| Crystal | Case | Functional | Remark | Result |
|---|---|---|---|---|
| K interstitial in a-TaB2 | starting positions at the largest voids, after relaxation, mean over sites | r2SCAN meta-GGA | this method missed its lab check; a learned potential made the glass; single hops understate the barrier to diffusion | lowest hopping barrier (single jump) 1.98 eV; E_sol at the saddle point of the easiest hop, referenced to bulk K 7.44 eV |
| In interstitial in a-WSi2 | starting positions at the largest voids, after relaxation, mean over sites | r2SCAN meta-GGA | this method missed its lab check; a learned potential made the glass; single hops understate the barrier to diffusion | lowest hopping barrier (single jump) 1.17 eV; E_sol at the saddle point of the easiest hop, referenced to bulk In 2.42 eV |
| Re interstitial in a-Ru80P20 | starting positions at the largest voids, after relaxation, mean over sites | PBEsol on r2SCAN geometries | the same calculation in r2SCAN missed its lab check; a learned potential made the glass; single hops understate the barrier to diffusion | lowest hopping barrier (single jump) 1.30 eV |
| Be interstitial in a-TiSi | starting positions at the largest voids, after relaxation, mean over sites | PBEsol on r2SCAN geometries | the same calculation in r2SCAN missed its lab check; a learned potential made the glass; some hops end in hardly any well; single hops understate the barrier to diffusion | lowest hopping barrier (single jump) 0.97 eV; E_sol at the saddle point of the easiest hop, referenced to bulk Be 0.99 eV |